Computed values

Zn2GaGe (space group R3m), at the lattice parameters of GaAl2Ge by DFT-HSE06 -> DOS within ~0.2 eV of EF 0.351 states/eV per atom, average vF 11.78 10⁵ m/s
Fe9Ge (space group C2/m), pressure: 10 GPa by DFT (LDA) -> DOS within ~0.2 eV of EF 0.923 states/eV per atom, spin polarization near the Fermi level -0.39 %, largest local magnetic moment (spin contribution) 2.303 Bohr magnetons
Pt3SSe2Te3 (space group P3m1), +3% axial strain in the [1-100] direction by r2SCAN+D3(BJ) (remark: doubtful) -> DOS within ~0.2 eV of EF 0.294 states/eV per atom
GaCu2Rh (space group P4/mmm), +2% axial strain in the [110] direction by DFT-HSE06 -> DOS within ~0.2 eV of EF 0.170 states/eV per atom, average vF 8.430 10⁵ m/s, strain energy per atom 3.814 meV per atom, σ (uniaxial, tension positive) 4.696 GPa
Hg3Pt2Sr (space group P6/mmm), under +3.38% shear between [0001] and [11-20] by DFT-HSE06 -> DOS within ~0.2 eV of EF 0.358 states/eV per atom, strain energy per atom 2.922 meV per atom, shear component of the stress tensor 1.161 GPa
AlNiCoTi (space group F-43m) by PBEsol+SOC -> DOS within ~0.2 eV of EF 0.922 states/eV per atom, largest local magnetic moment (spin contribution) 0.175 Bohr magnetons, largest magnitude of the atomic orbital moment μL 0.007 Bohr magnetons
Zr2MoRh (space group P4/mmm) by mBEEF -> DOS within ~0.2 eV of EF 0.850 states/eV per atom, average vF 3.305 10⁵ m/s
CaCdCu (space group P4/nmm) by r2SCAN+rVV10 -> DOS within ~0.2 eV of EF 0.493 states/eV per atom